compound  space group  system  theory  substitution energy [eV]
Ti2SSe3  P3m1  I substitutional on Se (ISe) (site 2 of 3), substitution level 1/12  PBE+D3(BJ)  0.06
platinum(IV) selenide  -  Sb substitutional on Pt (SbPt) in a sheet, substitution level 1/12  r2SCAN meta-GGA  1.07